[HSEsol] hexagonal KScCl3 in P6_3/mmc, No. 194: magnetic moment = 0.0 μB per atom